With TM, we obtain for BaPb<sub>2</sub>Nb<sub>2</sub>O<sub>8</sub> (R3m) (remark: doubtful: the cell and its end members may not have kept one structure) an alloy formation enthalpy from the R-3m parent compounds Ba<sub>3</sub>Nb<sub>2</sub>O<sub>8</sub> and Pb<sub>3</sub>Nb<sub>2</sub>O<sub>8</sub> of 6.949 meV/atom.

Calculations on Ba2PbNb2O8 (R-3m) with LDA (remark: doubtful: it includes the strain energy of another functional's geometry) yield an alloy formation enthalpy from the R-3m parent compounds Ba<sub>3</sub>Nb<sub>2</sub>O<sub>8</sub> and Pb<sub>3</sub>Nb<sub>2</sub>O<sub>8</sub> of 23.17 meV/atom.